First-principles data

compound  symmetry  case  functional  remark  energy of substitution [eV]
GeInNa  F4̄3m, no. 216  Na-site Cd, 1 in every 8 substituted  r²SCAN+SOC  -  1.18
Bi₂FeHf₃Zr₃  P31m, no. 157  Zr-site Na, 1 in every 9 substituted  PET-OMat-S (machine-learned potential)  -  1.25
IrMo₃RuW₃  R3, no. 146  Ir-site Pt, 1 in every 4 substituted  HSE06  doubtful: it includes the strain energy of another functional's geometry  0.16
Al₂As₆GaIn₃  Pm, no. 6  Al-site Ge (site 2 of 2), 1 in every 4 substituted  PBEsol+D3  doubtful: it includes the strain energy of another functional's geometry  1.33
α-germanium  -  substitutional Ru atom, 1 in every 54 substituted  r2SCAN  -  1.24
Al₂In₂P₃Sb  R3m, no. 160  Sb-site As, 1 in every 4 substituted  PBEsol  -  -0.76
Al₂Au₈Mg  P1̄, no. 2  Al-site Hg, 1 in every 6 substituted  TM  doubtful: it includes the strain energy of another functional's geometry  1.24
AtCa₂Sb  R3̄m, no. 166  At-site Br, 1 in every 7 substituted  r2SCAN  -  -0.51
ZrIrSn  P-62c  Al substituting for Sn, 1 in 12  HSE06  -  -0.49
beta-indium monoselenide  -  Se-site Sc, 1 in every 16 substituted  r²SCAN+rVV10  doubtful  2.07
stannite Ag₂CdGeSe₄  -  Ag-site Mg, 1 in every 8 substituted  r²SCAN+SOC  -  -1.62
IrSrZn₂  P6₃/mmc, no. 194  Zn-site Al, 1 in every 16 substituted  r²SCAN+SOC  doubtful: it includes the strain energy of another functional's geometry  -0.77
wolframite nickel tungstate  -  Ni-site Al, 1 in every 4 substituted  PBEsol  not the ground state  -5.12
O₄WZn₂  C2/c, no. 15  Zn-site In, 1 in every 8 substituted  optB86b-vdW  doubtful: it includes the strain energy of another functional's geometry  0.52
InNi₂O₄  I4₁/amd, no. 141  O-site S, 1 in every 16 substituted  r²SCAN-L  doubtful: it includes the strain energy of another functional's geometry  2.09
AuCaO₆Pt₂  C2/m, no. 12  O-site C (3-fold site), 1 in every 18 substituted  PBEsol  -  3.01
KCuSe  P63/mmc  P substituting for Se, 1 in 8  PBEsol  -  1.10
MgNi₄Ti  F4̄3m, no. 216  Ni-site Co, 1 in every 16 substituted  BEEF-vdW  -  0.30
SrPt3P  C2/m  K substituting for Sr, 1 in 6  SevenNet-0 (machine-learned potential)  -  1.90
Zr2TaMoC4  P1  Ti substituting for Ta, 1 in 4  r²SCAN+SOC  doubtful: it includes the strain energy of another functional's geometry  -0.54
Al₃Pd₅  Pbam, no. 55  Al-site Sn (8-fold site), 1 in every 12 substituted  PET-MAD-S 1.6 (machine-learned potential)  -  1.49
Na₂SbScSe₄  P2/m, no. 10  Sb-site Sn, 1 in every 4 substituted  r²SCAN+D3(BJ)  doubtful: it includes the strain energy of another functional's geometry  -0.18
C₄HfTa₄V  P2/m, no. 10  C-site B (next to 2 Hf, 3 Ta and 1 V), 1 in every 16 substituted  r2SCAN  -  0.67
MgRu2Ge2  P4/mbm  Fe substituting for Ru, 1 in 12  HSE06  doubtful: it includes the strain energy of another functional's geometry  2.36
As₂HfNi₂  P3̄m1, no. 164  Ni-site Pt, 1 in every 12 substituted  MACE-MPA-0 (machine-learned potential)  -  0.22
FeGa₂Ni  P4/mmm, no. 123  Ga-site Zn, 1 in every 16 substituted  r²SCAN+rVV10  -  0.18
Fe13Ga3  Amm2  Cd substituting for Ga (next to 12 Fe and 2 Ga), 1 in 6  PBEsol  -  1.93
MnNi₇  Fm3̄m, no. 225  Mn-site Fe, 1 in every 4 substituted  MACE-MPA-0 (machine-learned potential)  -  0.10
BaCaPb  Pnma, no. 62  Pb-site Bi, 1 in every 8 substituted  vdW-DF-cx  doubtful: it includes the strain energy of another functional's geometry  -0.63
GaInSb₂  Pmc2₁, no. 26  In-site Pb, 1 in every 8 substituted  PBEsol  doubtful  0.82
Fe₃Mn₂Ni₈Pt₃  Pm, no. 6  Mn-site Ag (next to 1 Fe, 1 Mn, 8 Ni and 2 Pt), 1 in every 4 substituted  MACE-MPA-0 (machine-learned potential)  -  0.94
InGa2PAs2  Cm  S substituting for As (next to 3 Ga and 1 In), 1 in 12  LDA  doubtful: it includes the strain energy of another functional's geometry  0.05